Simulation summary

Calculations on S adsorbed on clean Ni(100), coverage 1.0 nm⁻² (in-plane supercell area: 0.96 nm2) with r²SCAN+rVV10 (remark: this method missed its lab check on level shifts) yield a work function of 5.13 eV and a change in work function from the unmodified surface of 0.07 eV. Calculations on an adlayer of N(CH3)2 on Al-terminated Al3Ti(110) (1.4 nm² cell) with rev-vdW-DF2 (remark: the surface itself rearranges; may be far too high, as forms that rebuild the surface were set aside) yield a work function (7.1 per nm²) of 2.63 eV. Calculations on a layer of NH adsorbed on the molybdenum/silicon-terminated (110) face of tetragonal-phase MoSi2 (periodic surface cell of 1.25 square nanometres) with rev-vdW-DF2 (remark: the surface itself rearranges; may be far too high, as forms that rebuild the surface were set aside) yield a work function (14.4 per nm²) of 3.49 eV and a mean Bader charge per adsorbate (14.4 per nm²) of -1.39 e. Calculations on SiF adlayer on the Mo(111) surface (periodic surface cell of 1.2 square nanometres) with rev-vdW-DF2 (remark: a forced packing, past saturation) yield a work function (13.3 per nm²) of 6.20 eV and a mean Bader charge per adsorbate (13.3 per nm²) of -0.15 e. With rev-vdW-DF2, we obtain for an adlayer of MoCp on Si-terminated Mo3Si(110) (periodic surface cell of 1.35 square nanometres) (remark: a forced packing, past saturation) a work function (5.2 per nm²) of 4.26 eV and a mean Bader charge per adsorbate (5.2 per nm²) of 0.09 e. With rev-vdW-DF2, we obtain for the (001) facet of θ-CuAl2, Al-terminated, with adsorbed C2H5 (periodic surface cell of 1.46 square nanometres) a work function (0.7 per nm²) of 4.10 eV, a mean Bader charge per adsorbate (0.7 per nm²) of -0.72 e, a work function (1.4 per nm²) of 4.13 eV, a mean Bader charge per adsorbate (1.4 per nm²) of -0.71 e, a work function (2.7 per nm²) of 4.18 eV and a mean Bader charge per adsorbate (2.7 per nm²) of -0.71 e. Calculations on an Al(111) substrate with a pseudomorphic Co coating (3 ML) with r²SCAN+rVV10 yield a work function of 4.23 eV, a shortest distance from the first layer to substrate Al of 2.50 Å, a magnitude of the top layer's Hirshfeld spin moment per atom of 2.06 μB and a top layer's d-band centre relative to the Fermi level of -1.93 eV. With r²SCAN+rVV10, we obtain for I adsorbed on clean Cu(111), coverage 9.1 nm⁻² (in-plane supercell area: 0.66 nm2) (remark: a rebuilt layer, which a real surface needn't reach; this method missed its lab check on level shifts) a work function of 6.37 eV and a change in work function from the unmodified surface of 1.42 eV.